orthorhombic Ta2Cu [Fmmm, No. 69] by BEEF-vdW => D(E) averaged from about 0.4 eV below to about 0.4 eV above E_F 0.778 states/eV per atom
orthorhombic TaRuCu2Pt2 [Imm2, No. 44] by HSE03 => D(E) averaged from about 0.4 eV below to about 0.4 eV above E_F 0.594 states/eV per atom